Calculated properties

At the optB88-vdW//rev-vdW-DF2 level, HCl adsorbed on Mo(321) (remark: the same calculation in rev-vdW-DF2 missed its lab check; some starts fell apart, so it may be short-lived) shows an adsorption energy (negative if bound) of -0.41 eV. According to ωB97X-D3(BJ), gaseous RuCl2(CO)4 (name: tetracarbonyldichlororuthenium) has a Hirshfeld charge on the Ru atom of 0.32 e, a Hirshfeld charge on each Cl atom of -0.30 e, a least positive Hirshfeld charge on one carbonyl ligand of 0.04 e and a most positive Hirshfeld charge on one carbonyl ligand of 0.10 e. According to r2SCAN meta-GGA, an extra Ni atom in amorphous CaMgSi2O6 (charge 0, mean over cells) (remark: a learned potential made the glass) has a Bader charge of Ni (at the start of migration) of 0.02 e, a net spin moment (at the start of migration) of 0 μB, a distance from Ni to its nearest atom (at the start of migration) of 1.83 Å and a strain energy of the glass (at the start of migration) of 1.80 eV. According to detailed balance with unit sticking on RPBE//rev-vdW-DF2, the Zn(C2H5)F/W(110) adsorption system (remark: the same calculation in rev-vdW-DF2 missed its lab check on binding energies; an adsorbate has partly split) has a log10 of the desorption rate constant in s⁻¹ (200 °C) of 2.0, a log10 of the desorption rate constant in s⁻¹ (300 °C) of 4.4 and a log10 of the desorption rate constant in s⁻¹ (400 °C) of 6.0. According to CCSD(T)//ωB97X-D3(BJ), the gas-phase dissociative ionization e⁻ + AlMe(OtBu) → Al(OtBu)⁺ + CH3 + 2 e⁻ (remark: not checked against measurements) has a thermochemical threshold energy at 0 K of 9.85 eV. At the HSE06 hybrid DFT level, interstitial O in amorphous In-Ga-Zn oxide (In:Ga:Zn = 4:1:1) (at a site where it rests at charge 0 as a peroxide ion, with O bonded to In at 2.16 Å, In at 2.18 Å, and O bonded to Zn at 2.07 Å, In at 2.32 Å, In at 2.40 Å) (remark: a learned potential made the glass; not checked against measurements, and a related check on crystals missed; the RPA puts such levels lower in energy; one site in one model) shows a transition level below conduction band (0/-2) of 0.92 eV. At the ωB97M-V/SMD//B3LYP-D4 with 12 explicit outer waters level, [Zn(C6H4O2)2(H2O)]²⁻(aq) (trigonal bipyramidal, singlet, ligand bound by 4 phenolic O; ligand, in any protonation state: catecholate) shows a total intrinsic atomic orbital charge on the outer waters of -0.62 e. According to rev-vdW-DF2, the band of the antisymmetric Si-H stretch of SiH3 bonded to Si (one mode per cell) at the reacting site after the step SiH4(g) → SiH3* + H* (at the two atoms of one dimer (bare Si and bare Si)) on clean Si0.5Ge0.5(001)-2×1 (2.5 nm² cell) (remark: the product may have lower forms) has a harmonic wavenumber of 2143 cm-1. According to HSE06 hybrid DFT, O on S's site in free-standing monolayer GaS has a most stable charge with Fermi level in mid gap of 0.00 e and an only stable charge of 0.00 e. According to r2SCAN meta-GGA, a Zn atom (bonded to 4 O; 2.53 Å from the defect) at interstitial H (charge -1; as a hydroxyl; nearest metals Zn at 2.5 Å, Ga at 2.8 Å, In at 2.8 Å, In at 3.0 Å and In at 3.0 Å) in amorphous In-Ga-Zn oxide (In:Ga:Zn = 2:1:1) (remark: such values missed their lab check; a learned potential made the glass; it may ionize in a larger cell; metals trap two of the electrons, and in HSE06 such forms are almost never as stable as charge +1) has a quadrupole coupling C_Q of ⁶⁷Zn of 34.8 MHz and a field-gradient asymmetry η of 0.67. According to ωB97M-V/SMD//B3LYP-D4, the wet-etch step in which HF and H3O⁺ in water jointly break the Si-O bond of the SiO2 cluster model SiF3-OSi(OH)3 (3 further explicit waters, etchant at 1 mol/L, its parts already together, associative path) (remark: this method missed its lab check) has a Gibbs energy of the reactant complex relative to the separated reactants (25 °C) of 22.5 kJ/mol, a Gibbs energy of the first transition state relative to the separated reactants (Si-F forms, 25 °C) of 35.6 kJ/mol, a Gibbs energy of the first intermediate relative to the separated reactants (adduct, 25 °C) of 15.4 kJ/mol, a Gibbs energy of the second transition state relative to the separated reactants (Si-O forms, 25 °C) of 38.9 kJ/mol, a Gibbs energy of the second intermediate relative to the separated reactants (adduct, 25 °C) of 21.5 kJ/mol and a Gibbs energy of the third transition state relative to the separated reactants (H transfer, 25 °C) of 25.7 kJ/mol. According to PBEsol + Landauer transport, the Σ11 (113)[1-10] symmetric tilt grain boundary in fcc Au (remark: the same calculation in r2SCAN missed its lab check) has a specific resistance of 0.0727 fΩ m², a mean electron reflection probability of 5.99 % and a Landauer conductance per area of 0.8243 ×10¹⁵ S/m².